## BaLa2Cd (P4mm, no. 99)
AM05 results
remark: doubtful
average Fermi velocity: 2.740 10⁵ m/s

## ordered Ba0.75Sr0.25 (P4/mmm, no. 123)
GGA-PBEsol results
average Fermi velocity: 2.992 10⁵ m/s
orientationally averaged unscreened plasma frequency: 2.502 eV
ħω_p,ab: 2.564 eV
free-carrier plasma energy in the c direction: 2.373 eV
ρ × λ (directional average): 28.53 10⁻¹⁶ Ω m²
ρλ perpendicular to the c-axis: 27.15 10⁻¹⁶ Ω m²

## NiSn2 (R-3m, no. 166), with the lattice vectors of AuSn2
HSE results
remark: doubtful
average Fermi velocity: 9.560 10⁵ m/s

## Hf2ZnN (R-3m, no. 166), -1.2% isotropic strain within the (0001) plane
GGA-PBEsol results
remark: doubtful
average Fermi velocity: 4.262 10⁵ m/s

## dhcp palladium
AM05 results
average Fermi velocity: 2.337 10⁵ m/s
energy relative to fcc: 15.03 meV/atom

## RuLiZn2 (P4/mmm, no. 123)
r2SCAN+SOC results
remark: doubtful
average Fermi velocity: 5.179 10⁵ m/s

## calcium disilicide (P6/mmm, no. 191), with the lattice vectors of BaSi2
M06-SX results
remark: doubtful
average Fermi velocity: 10.24 10⁵ m/s

## Hf3Si (Pm-3m, no. 221)
AM05 results
average Fermi velocity: 3.646 10⁵ m/s

## lutetium monoxide (P63/mmc, no. 194), with the lattice vectors of ScO
r²SCAN results
remark: doubtful
average Fermi velocity: 4.210 10⁵ m/s

## Mg2In (I4/mmm, no. 139)
OFR2 results
average Fermi velocity: 11.39 10⁵ m/s

## Ag2In (C2/m), on the lattice of Mg2In
HSE results
remark: doubtful
average Fermi velocity: 12.31 10⁵ m/s

## CrB-type SrSi (Cmcm)
LAK results
remark: doubtful
average Fermi velocity: 3.682 10⁵ m/s

## SrPb2Bi (P4/mmm, no. 123), +1.6% (110) biaxial strain, out-of-plane dimension fixed
GGA-PBEsol results
average Fermi velocity: 6.311 10⁵ m/s
E_strain: 4.759 meV/atom
average of the two in-plane principal stresses (tension taken as positive): 1.486 GPa

## indium antimonide (P21/m, no. 11)
GGA-PBEsol results
average Fermi velocity: 9.819 10⁵ m/s
orientationally averaged unscreened plasma frequency: 8.085 eV
ρ × λ (directional average): 9.537 10⁻¹⁶ Ω m²

## ordered YIn0.5Al0.5 (Amm2, no. 38), with the lattice vectors of Y2InSn
GGA-PBEsol results
remark: doubtful
average Fermi velocity: 2.725 10⁵ m/s

## CaZn2La (Fm-3m, no. 225)
OFR2 results
remark: doubtful
average Fermi velocity: 4.488 10⁵ m/s